Calculated properties

## (101) surface of α-cristobalite SiO₂ with 4.9 Q³ silanols/nm², band of the Hf-S stretch of SH bonded to Hf (mixed with the torsion of SH bonded to Hf; one mode per cell) at the reacting site after the step O-HfI3* + H2S → O-HfI2(SH)* + HI (earlier: HfI4 binds at O-H and loses I as HI), simulation cell of 1.6 nm²
r2SCAN+rVV10 results
remark: such values missed their lab check in r2SCAN+rVV10; the product may have lower forms; less sure, as it couples to atoms that were held
ν̃_harm: 337 cm^-1
harmonic frequency with H replaced by D: 326 cm^-1

## gaseous FeCpH(CO)2, name: dicarbonyl(cyclopentadienyl)hydridoiron
G0W0@ωB97X-D3(BJ)//ωB97X-D3(BJ) results
remark: not checked against measurements
ionisation energy of occupied level 7, counted from the highest, degenerate levels grouped: 13.7 eV
ionisation energy of occupied level 8, counted from the highest, degenerate levels grouped: 14.1 eV
ionisation energy of occupied level 9, counted from the highest, degenerate levels grouped: 14.5 eV
ionisation energy of occupied level 10, counted from the highest, degenerate levels grouped: 14.7 eV
ionisation energy of occupied level 11, counted from the highest, degenerate levels grouped: 15.5 eV
ionisation energy of occupied level 12, counted from the highest, degenerate levels grouped: 16.0 eV

## MoSi₂ (molybdenum silicide) (I4/mmm, no. 139), oxygen interstitial defect, energetically preferred site, O with 2 Si and 2 Mo neighbors, referenced to O₂ gas
PBEsol on rescaled r2SCAN geometries results
remark: not checked against measurements
solution energy E_sol excluding zero-point energy: 0.92 eV
heat of solution with the ZPE correction calculated in r2SCAN: 0.97 eV

## Ti_Al substitutional defect at the Σ7 (321)[1̄11] symmetric tilt GB in NiAl (CsCl type), one impurity atom per 0.92 nm²
RPBE results
remark: not checked against measurements
Rice-Wang change in cleavage work per impurity atom (negative when embrittling), impurity at its minimum-energy site on either cleaved surface: 0.07 eV

## amorphous Si₂N₂O surface bearing 1.7 NH₂ groups, 3.4 OH groups and 3.4 NH groups per square nanometer, etch step (*NH)2(*O)Si(OH) + HF(g) + HF(g) → (*NH)(*O)SiF(OH) + *NH2 + HF(g) (HF breaking the Si-N back bond, with a second HF as the proton's relay), Si site, starting coordination 2 O (1.62, 1.66 Å) + 2 N (1.70, 1.73 Å), rupture of the 1.73 Å bond, lateral cell area 1.18 nm²
transition-state theory on rev-vdW-DF2//r2SCAN+rVV10 results
remark: r2SCAN+rVV10 missed its lab check on barriers; a higher saddle may lie on the way; its edge-sharing tetrahedra may be unusually reactive; one patch of a glass that a learned potential made; one site of one small amorphous model; the surface is metastable, as it has a lower form
log10 k (k in s⁻¹, reaction from the adsorbed state, 25 °C): -4.1
log10 k (k in s⁻¹, reaction from the adsorbed state, 250 °C): 3.2
log10 k (k in s⁻¹, reaction from the adsorbed state, 600 °C): 7.1

## Cl/Si(100)-(2×1) with Cl-Si-Si-Cl dimers, etch step (*Si)2(*SiCl)Si• + Cl2(g) → (*Si)2(*SiCl)SiCl + Cl(g) (the dangling bond taking Cl from Cl2), in-plane cell area of 1.18 nm²
RPBE//r2SCAN+rVV10 results
remark: not checked against measurements; a state is metallic, and so sensitive to the k-mesh; the by-product is still bonded; without the halogen atom's spin-orbit coupling
E(adsorbed products) − E(separated reactants): -1.67 eV

## TiSi (titanium silicide) (Pnma, no. 62), substitutional magnesium on the titanium site
r2SCAN results
QTAIM atomic charge q(Mg): 1.63 e
local magnetic moment on Mg: 0 μ_B
relaxation volume ΔV_rel: 4.8 Å3
minimum Mg-Si distance: 2.58 angstrom
minimum Mg-Ti distance: 3.16 angstrom

## Re (P63/mmc), Ca on Re's site
r2SCAN results
QTAIM atomic charge q(Ca): 1.13 e
local magnetic moment on Ca: 0 μ_B
relaxation volume ΔV_rel: 7.8 Å3
minimum Ca-Re distance: 2.84 angstrom

## monoclinic ZrO₂ (P2₁/c, no. 14), hydrogen interstitial defect neighboring substitutional lanthanum on the zirconium site, charge -1, spin 1/2, about C1 symmetry, nucleus: Zr with 7 O at 2.06 to 2.28 Å, 3.58 Å from the atom with the most spin
HSE06 results
remark: this charge is never the stable one
spin-up minus spin-down electron count in the atom's Voronoi cell: 0.013 electrons
integrated s spin density inside the atomic PAW sphere: 0.003 electrons
d contribution to the site's PAW-sphere spin magnetisation: 0.010 electrons

## amorphous indium-zinc oxide (1:3 In:Zn), Zn atom (bonded to 4 O; 3.24 Å from the defect) (the lower in coupling of 2 such) at an O vacancy with one H 2.2 Å away (charge -1; as H on metal; the missing O was bonded to 1 In and 3 Zn; the metals nearest to the vacant site are Zn at 1.6 Å, In at 1.9 Å, Zn at 2.1 Å, Zn at 2.2 Å and Zn at 3.2 Å)
r2SCAN results
remark: such values missed their lab check; a learned potential made the glass; the structure isn't a minimum in HSE06; it may ionize in a larger cell; metals trap two of the electrons, and in HSE06 such forms are almost never as stable as charge +1; the sign means little, as η is near 1
⁶⁷Zn NQCC (C_Q): -26.2 MHz
quadrupolar asymmetry parameter ηQ: 0.93

## IrSi (iridium silicide) (Pnma, no. 62), lanthanum diffusing by the vacancy mechanism, Si-substitutional, in a pair with V_Si, axes chosen so that c > a > b
r2SCAN results
remark: this method missed its lab check; may not be converged with the cell's size; an upper bound
diffusion activation energy at constant vacancy concentration: -0.39 eV

## bilayer of α-In2Se3-type In2Te3 (fourfold side up) on α-In2Se3-type In2Te3 (fourfold side down) with its upper layer shifted 1/6 of the cell's long diagonal from AbBcA AcBbA stacking, sites lettered from the bottom, anions in capitals, AbBcA BaCcB is at 1/3
r2SCAN+rVV10 results
remark: not checked against measurements; a layer's own planes slip at some shifts, so it may keep its form only by symmetry
relative stacking energy (AbBcA BaCcB set to zero): 62.07 meV per unit cell
vertical distance between the nearest atomic planes of adjacent layers: 3.454 angstrom
electrostatic potential difference (vacuum above minus vacuum below): 83.9 mV

## AlN (aluminum nitride), substitutional oxygen on the nitrogen site neighboring substitutional carbon on the nitrogen site, charge +1, spin 1/2, about C1 symmetry, nucleus: N with 4 Al at 1.86 to 1.94 Å, 3.08 Å from the atom with the most spin
HSE06 results
p contribution to the site's PAW-sphere spin magnetisation: 0.038 electrons

## V₂AlC (vanadium aluminum carbide) (P6₃/mmc, no. 194), cleavage along the (0001) plane, MAX phase, V/Al cleavage between layers spaced 2.15 Å apart
RPBE on rescaled r2SCAN geometries results
remark: not checked against measurements; may be of another magnetic state
relaxed cleavage energy (sum over both faces, 1×1 cell): 4.35 J m⁻²
rigid decohesion energy (sum over both surfaces, no relaxation): 4.43 J m⁻²
maximum traction under rigid separation (estimated at the r2SCAN peak-traction opening): 27.6 GPa

## hydroxylated (0001) surface of α-Al₂O₃ at a bridging OH coverage of 15.3 nm⁻², band of the O-H stretch of hydrogen-bonded OH bonded to two Al (one mode per cell) at the reacting site after the step O-H* + SiH3(NSi2H6) → O-SiH3* + disilazane, simulation cell of 1.4 nm²
r2SCAN+rVV10 results
remark: not checked against measurements; the product may have lower forms
infrared intensity I⊥ (per cell, field perpendicular to the surface plane): 52 km/mol

## isolated slab with 8 metal-atom layers built from bulk ferroelectric Pca21 Hf₀.₅Zr₀.₅O₂ in the (101) orientation, polar axis along c, alternating Hf and Zr planes, 1 HF adsorbed per 37 Å² surface cell on each side
r2SCAN+rVV10 results
remark: the same calculation in HSE06 missed its lab check; it may have no barrier to the lower form; sensitive to the arrangement of H; only metastable; the k-mesh can miss a band edge
bulk-based ionization potential (IP) of the positive polar face: 6.69 eV
IP (bulk VBM, P⁻ surface): 8.90 eV

## HfO₂ (hafnium oxide) (Pca2₁, no. 29), substitutional tantalum on the hafnium site neighboring substitutional lanthanum on the hafnium site, charge +1, spin 1/2, about C1 symmetry, nucleus: O with 1 O at 2.07 Å and 4 Hf at 2.19 to 2.32 Å, 2.07 Å from the atom with the most spin
r2SCAN on HSE06 geometries results
remark: a lower, rearranged state exists; the electron may be partly the host's own
electric quadrupole interaction constant eQV_zz/h of O-17: -5.92 MHz
spin-up minus spin-down electron count in the atom's Voronoi cell: 0.384 electrons

## an 8-layer stack of MoSe2 in AbA BcB CaC AbA BcB CaC AbA BcB stacking, sites lettered from the bottom, anions in capitals
rev-vdW-DF2 results
remark: not checked against measurements; sensitive to the choice of valence shells
interlayer binding energy per unit area per interface: 22.61 meV Å⁻²

## wurtzite ZnO (P63mc), Ag on Zn's site next to Na on Zn's site, charge 0, spin 1, about Cs symmetry, nucleus: Na with 4 O at 2.17 to 2.24 Å, part of the defect, 3.2 Å from the atom with the most spin
HSE06 results
remark: the isotropic part lacks core polarization
a_iso(²³Na): -1.51 MHz
b(²³Na) [A∥ = a + 2b]: 0.55 MHz

## H adatom on Ir(211) precovered with 8.2 CH₃ per nm², A = 1.09 nm²
rev-vdW-DF2 results
closest H(ads)–Ir(surf) contact: 1.76 angstrom

## amorphous SiBCN network in which 8% of the atoms are hydrogen (simulation cell Si₂₈B₂₄N₅₄C₈H₁₀), one NO molecule, at one cell's bottleneck, in a ring of 2 Si, 5 B, 2 C and 5 N atoms, centred 1.23 Å from the nearest atom of the undisturbed glass, closest contact O to H 1.81 Å
transition-state theory on r2SCAN+rVV10 results
remark: not checked against measurements; the glass is a bond-switching model; the search can miss sites where the gas takes an electron or reacts; for the intact gas, which may also react with the glass; uncertain by an order of magnitude or more; a real film may be far more permeable
log10 P at 200 °C for that cell (dilute-gas permeability P in mol/(m·s·Pa)): -31.1
log10 P at 400 °C for that cell (dilute-gas permeability P in mol/(m·s·Pa)): -26.5

## cassiterite (SnO₂), substitutional carbon on the oxygen site, μ_tot(q = +6) = 0 μB, μ_tot(q = +5) = 1 μB
r2SCAN results
remark: it has rearranged away from the named sites; the same atoms are lower as another defect; one charge is never the lowest (negative U); an unsure charge correction; such values missed their lab check
E_rel (q = +6, from the q = +5 geometry): 0.78 eV
Huang–Rhys factor S for relaxation in charge state +6 from the geometry of charge state +5: 27
effective phonon frequency ħΩ for charge state +6 in the +6/+5 configuration coordinate diagram: 21 meV
effective phonon frequency ħΩ for charge state +5 in the +6/+5 configuration coordinate diagram: 17 meV

## Pd impurity at the fcc-Cu Σ13(510)[001] STGB, Cu substitutional site, 3.5 Å off the boundary plane, 1 solute/0.98 nm²
r2SCAN results
remark: this method missed its lab check
segregation energy ΔE_seg from a bulk Cu substitutional site (negative if bound): 0.00 eV

## bare GaN(10-10), ordered monolayer of the phosphonic acid C4H11O3P (R-PO(OH)2 → RPO3H* + H*, R = butyl, H* on a surface anion), 3.04 molecules per nm², 1 per cell
optB88-vdW on rev-vdW-DF2 geometries results
remark: not checked against measurements; protons moved, so the layer isn't quite the equation's product
energy of reaction per attached molecule starting from the unfunctionalised substrate and the gas (negative if downhill): -5.72 eV